Q: What does hybrid DFT (HSE06) give for a neutral Ga vacancy (site 5 of 6) in InGa6AlSb8 (space group P1) (32-atom cell)?
A: The computed maximum bandgap in the neighbourhood of the Fermi energy is 0.536 eV and the computed ε(lowest unoccupied) − ε(highest occupied) is 0.000 eV.